{"compound": "InI⁻ → I⁻ + In (gas phase)", "method": "ωB97M-V//ωB97X-D3(BJ)", "remark": "not checked against measurements", "dissociation energy D_0 [eV]": 0.87}
{"compound": "F loss from CFClBrI⁺ to give CClBrI⁺ in the gas phase", "method": "ωB97M-V//ωB97X-D3(BJ)", "remark": "not checked against measurements", "dissociation energy D_0 [eV]": 2.44}
{"compound": "the gas-phase dissociation Ru(PhEt)(C4H6)⁻ → Ru(PhEt)⁻ + 1,3-C4H6", "system": "PhEt: ethylbenzene, ligand: butadiene", "method": "ωB97M-V//ωB97X-D3(BJ)", "remark": "not checked against measurements; the ion is at best metastable", "dissociation energy D_0 [eV]": 2.53}
{"compound": "gas-phase dissociation AuMe(PF3)⁺ → Au(PF3)⁺ + CH3", "method": "ωB97M-V//ωB97X-D3(BJ)", "remark": "not checked against measurements", "dissociation energy D_0 [eV]": 1.46}